DFT results

When NbRh (P4/mmm) is calculated with r2SCAN meta-GGA, the theoretical density is 10.40 g/cc, the energy above the lowest-energy combination of other phases is 0 meV per atom, the cohesive energy is 6.39 eV/atom and the electronic density of states at the Fermi level N(EF) is 0.79 per eV per atom.